First-principles data

Q: What does DFT-r2SCAN give for a lithium dopant on a niobium site (Li_{Nb}) (3-fold site) in AlNb4C3 (space group P6_3/mmc, no. 194) (dopant: Li, 12.5%)?
A: The density of states within about 0.4 eV of the Fermi level is 0.303 states/eV per atom.